{"formula": "H interstitial near the amorphous SiO₂/monolayer MoS₂ interface", "case": "ML MoS₂, d = 0.4 Å from interface 1, coordinated by 1 O for q = +1 and by 1 S for q = -1", "xc": "HSE06+D3(BJ)", "remark": "one site in one model; includes a wider rearrangement of the stack; its depth differs with its charge; this method missed its lab check; includes rebonding", "vertical level above valence band of monolayer MoS2 (charge 0 to +1) [eV]": 0.65, "relaxation energy after the vertical transition (charge 0 to +1) [eV]": 1.10, "mass-weighted displacement ΔQ between the charge states (+1/0) [amu^½ Å]": 3.5}